Calculated properties

Within DFT-HSE06, SiGe₄C (Cm) is found to have a volume of 18 Å³/atom.
Within DFT-r2SCAN, CuLaAs (P-6m2) is found to have a volume of 22 Å³/atom.
Within DFT-PBEsol, ScPt2Cu (I4/mmm) is found to have a volume of 15 Å³/atom.
Within DFT-PBEsol, Ge₅C (P2₁) (+4.5% uniaxial strain along [010]) is found to have a volume of 17 Å³/atom.
PbSrSe₂ (P4/mmm) was studied in r2SCAN0, where its volume equals 30 Å³/atom.
Within HISS, CaIn4Zn2 (I4/mmm) is found to have a volume of 24 Å³/atom.
AlB₂As₃ (Cm) was studied in PET-OMat-S (machine-learned potential), where its volume equals 17 Å³/atom.
Within DFT-PBEsol, Mn₂CaNP (Cmcm) is found to have a volume of 12 Å³/atom.
Within DFT-PBEsol, In7As2Sb5 (R3m) (-1.5% uniaxial strain along [11-20]) is found to have a volume of 33 Å³/atom.
Ni₃Hf (Pm-3m) was studied in PET-OMat-S (machine-learned potential), where its volume equals 13 Å³/atom.
Within DFT-r2SCAN, Hf₂MgC (R3m) is found to have a volume of 18 Å³/atom.
Within DFT-r2SCAN, La2SnSe4 (C2/m) is found to have a volume of 33 Å³/atom.